Computed values

SnGeSi2O8 (Cmm2) | HSE06 hybrid DFT | effective mass of electrons: 0.34 mₑ
monoclinic Mg3Al3Sb3SO2 (Cm), fixed Cd3Al3Sb3SO2 cell | GGA-PBEsol | density of electronic states g(E) within roughly 0.4 eV on either side of the Fermi level: 0.076 states/eV per atom